When an O atom (bonded to 2 Ga and 1 Zn; 3.27 Å from the defect) at interstitial H (charge +1; as a hydroxyl; nearest metals In at 2.6 Å, Zn at 2.7 Å, In at 2.7 Å, Ga at 2.7 Å and In at 3.0 Å) in amorphous In-Ga-Zn-O (In:Ga:Zn = 2:1:2) is calculated with HSE06 on r2SCAN geometries (remark: such values missed their lab check; a learned potential made the glass), the quadrupole coupling C_Q of ¹⁷O is 5.59 MHz. We ran LAK on r2SCAN geometries on an O atom (bonded to 2 In and 2 Ga; 3.34 Å from the defect) at an O vacancy (charge 0; the missing O was bonded to 1 In, 1 Ga and 1 Zn; nearest metals Ga at 1.6 Å, Zn at 1.6 Å, In at 1.9 Å, Ga at 3.5 Å and Ga at 3.6 Å) in a-InGaZnO<sub>4</sub> (cooling rate 3 K/ps) (remark: such values missed their lab check; a learned potential made the glass) and found that its quadrupole coupling C_Q of ¹⁷O is 2.15 MHz. When an O atom (bonded to 3 Ga; 2.72 Å from the defect) at interstitial H (charge -1; as a hydroxyl; nearest metals Ga at 2.4 Å, Ga at 2.4 Å, Ga at 2.5 Å, Ga at 2.7 Å and In at 2.9 Å) in amorphous InGaO_x (In/Ga = 1/2) is calculated with HSE06 on r2SCAN geometries (remark: such values missed their lab check; a learned potential made the glass; metals trap two of the electrons, and in HSE06 such forms are almost never as stable as charge +1; includes a lasting rearrangement of the glass), the quadrupole coupling C_Q of ¹⁷O is 6.20 MHz. When an O atom (bonded to 1 Ga and 3 Zn; to 1 Ga and 2 Zn without the defect; 2.90 Å from the defect) at an O vacancy (charge +2; the missing O was bonded to 1 Ga and 3 Zn; nearest metals Zn at 2.0 Å, Zn at 2.5 Å, Zn at 2.8 Å, Zn at 2.8 Å and Ga at 3.0 Å) in amorphous In-Ga-Zn oxide (In:Ga:Zn = 1:3:6) is calculated with LAK on r2SCAN geometries (remark: such values missed their lab check; a learned potential made the glass; includes a lasting rearrangement of the glass), the quadrupole coupling C_Q of ¹⁷O is -2.57 MHz. We ran r²SCAN on an O atom (bonded to 4 In; 3.87 Å from the defect) at an O vacancy holding one H (charge -1; as H on metal; the missing O was bonded to 3 In and 1 Zn; nearest metals In at 2.0 Å, Zn at 2.4 Å, In at 2.4 Å, In at 2.5 Å and Zn at 2.9 Å) in amorphous In-Ga-Zn-O (In:Ga:Zn = 2:1:3) (remark: such values missed their lab check; a learned potential made the glass; metals trap two of the electrons, and in HSE06 such forms are almost never as stable as charge +1; includes a lasting rearrangement of the glass) and found that its quadrupole coupling C_Q of ¹⁷O is -2.08 MHz and its field-gradient asymmetry η is 0.48. We ran r²SCAN on an O atom (bonded to 4 In at 2.07 to 2.30 Å) in amorphous In-Ga-Zn-O (In:Ga:Zn = 3:2:1) (pristine, quenched model 6) (remark: such values missed their lab check; a learned potential made the glass) and found that its quadrupole coupling C_Q of ¹⁷O is -1.61 MHz and its field-gradient asymmetry η is 0.58. When an O atom (bonded to 3 Ga; 3.26 Å from the defect) at interstitial H (charge +1; as a hydroxyl; nearest metals Ga at 2.5 Å, Zn at 2.5 Å, Zn at 2.6 Å, In at 2.8 Å and Ga at 3.0 Å) in amorphous In-Ga-Zn-O (In:Ga:Zn = 1:2:1) is calculated with HSE06 on r2SCAN geometries (remark: such values missed their lab check; a learned potential made the glass), the quadrupole coupling C_Q of ¹⁷O is 6.55 MHz. When an O atom (bonded to 2 Ga and 2 Zn; 2.03 Å from the defect) at an O vacancy (charge +2; the missing O was bonded to 1 Ga and 3 Zn; nearest metals Zn at 2.1 Å, Ga at 2.3 Å, Zn at 2.5 Å, Zn at 2.7 Å and Zn at 2.9 Å) in amorphous Ga-Zn oxide (Ga:Zn = 1:2) is calculated with LAK on r2SCAN geometries (remark: such values missed their lab check; a learned potential made the glass; includes a lasting rearrangement of the glass), the quadrupole coupling C_Q of ¹⁷O is 4.39 MHz. We ran HSE06 on r2SCAN geometries on an O atom (bonded to 1 In, 1 Ga and 1 Zn at 1.85 to 2.05 Å) in amorphous In-Ga-Zn-O (In:Ga:Zn = 1:3:2) (pristine, quenched model 8) (remark: such values missed their lab check; a learned potential made the glass) and found that its quadrupole coupling C_Q of ¹⁷O is 5.19 MHz. We ran r²SCAN on an O atom (bonded to 2 In and 2 Ga; 3.88 Å from the defect) at an O vacancy (charge 0; the missing O was bonded to 3 In; nearest metals In at 1.6 Å, In at 1.9 Å, In at 2.3 Å, In at 3.3 Å and In at 3.5 Å) in amorphous In-Ga oxide (In:Ga = 2:1) (remark: such values missed their lab check; a learned potential made the glass) and found that its quadrupole coupling C_Q of ¹⁷O is -1.21 MHz and its field-gradient asymmetry η is 0.48. When an O atom (bonded to 2 Ga and 2 Zn; 3.82 Å from the defect) at interstitial H (charge +1; as a hydroxyl; nearest metals Ga at 2.4 Å, Zn at 2.6 Å, Ga at 2.7 Å, Zn at 2.9 Å and Ga at 3.1 Å) in amorphous GaZnO_x (Ga/Zn = 1/1) is calculated with HSE06 on r2SCAN geometries (remark: such values missed their lab check; a learned potential made the glass), the quadrupole coupling C_Q of ¹⁷O is 2.76 MHz. We ran r²SCAN on an O atom (neighbours Ga at 1.93 Å (which has 4 O), In at 2.12 Å (4 O), In at 2.18 Å (5 O), In at 2.42 Å (6 O); 2.65 Å from the defect) at an O vacancy with one H 4.3 Å away (charge -1; as H on metal; the missing O was bonded to 1 In and 2 Ga; the metals nearest to the vacant site are Ga at 1.6 Å, Ga at 1.7 Å, In at 1.8 Å, Ga at 2.7 Å and Ga at 4.2 Å) in amorphous InGaO_x (In/Ga = 1/1) (remark: such values missed their lab check; a learned potential made the glass; metals trap two of the electrons, and in HSE06 such forms are almost never as stable as charge +1) and found that its quadrupole coupling C_Q of ¹⁷O is 3.13 MHz and its field-gradient asymmetry η is 0.28.